Compound; Space group; Method; Result
CoFeRhO4; P4122, #91; r2SCAN+U; "valence band effective density of states Nv at 300 K 6.6e+19 per cm³; spacing between the uppermost valence band and the next one of like spin 0.04 eV; energy spacing ΔE between the α- and β-spin valence-band tops 0.30 eV"
RbAgNiF6; P312; r2SCAN+U; "valence band effective density of states Nv at 300 K 1.7e+21 per cm³; spacing between the uppermost valence band and the next one of like spin 0.00 eV; energy spacing ΔE between the α- and β-spin valence-band tops 0.17 eV"
VSb(SeO3)4; P21/c, #14; r²SCAN; "valence band effective density of states Nv at 300 K 5.1e+20 per cm³; spacing between the uppermost valence band and the next one of like spin 0.00 eV; energy spacing ΔE between the α- and β-spin valence-band tops 2.30 eV"
Rb5N2I4; P2/m; r2SCAN+rVV10; valence band effective density of states Nv at 300 K 7.7e+20 per cm³